{"compound": "pristine GaAs (110) facet", "system": "Si atom (in H2ISi; bonded to 2 H and I, and to As of the surface) of reacted SiH2I2 (split into H2ISi (on As) and I (on Ga)), adsorption density 0.74 nm⁻²", "method": "PBEsol ΔSCF on r2SCAN+rVV10 geometries", "remark": "not checked against measurements; other products may be lower", "Si 2p3/2 core-electron binding energy shift (ΔCEBE) from Si attached to 2 H and 2 I in an isolated SiH₂I₂ molecule [eV]": -1.92}
{"compound": "adsorbate-free β-Si₃N₄(0001)", "system": "Si atom (bonded to 3 H and Si; 2.5 Å above the adsorbate-free surface's top heavy atom) of intact adsorbed Si2H6, adsorption density 0.67 nm⁻²", "method": "HSE06 ΔSCF on r2SCAN+rVV10 geometries", "remark": "not checked against measurements; the surface is metastable, as it has a lower form; at best metastable, as a reacted form is lower", "Si 2p3/2 core-electron binding energy shift (ΔCEBE) relative to Si bound to 3 H and Si in an isolated Si₂H₆ molecule [eV]": -0.49}
{"compound": "pristine wurtzite ZnO(101̄0)", "system": "Si atom (in H4Si2; bonded to 2 H and Si, and to O of the surface; one of 2 alike) of reacted Si2H6 (split into H4Si2 (on O and Zn) and 2 × H (on Zn)), adsorption density 0.75 nm⁻²", "method": "PBEsol ΔSCF on r2SCAN+rVV10 geometries", "remark": "not checked against measurements; other products may be lower", "Si 2p3/2 core-electron binding energy shift (ΔCEBE) relative to Si bound to 3 H and Si in an isolated Si₂H₆ molecule [eV]": -0.26}
{"compound": "Ge(100)-p(2×2) (clean, buckled dimers)", "system": "Si atom (in SiH3; bonded to 3 H, and to Ge of the surface) of reacted SiH3Cl (split into SiH3 (on Ge) and Cl (on Ge)), adsorption density 0.78 nm⁻²", "method": "r2SCAN ΔSCF on r2SCAN+rVV10 geometries", "remark": "not checked against measurements; other products may be lower", "Si 2p3/2 CLS (reference: Si bonded to 3 H and Cl in SiH₃Cl gas) [eV]": -3.16, "Si 2p3/2 initial-state shift with respect to Si bound to 3 H and Cl in the gas-phase SiH₃Cl molecule [eV]": -0.70, "final-state effect on the silicon 2p3/2 binding-energy shift relative to silicon bonded to 3 H and Cl in gas-phase SiH₃Cl [eV]": -2.46}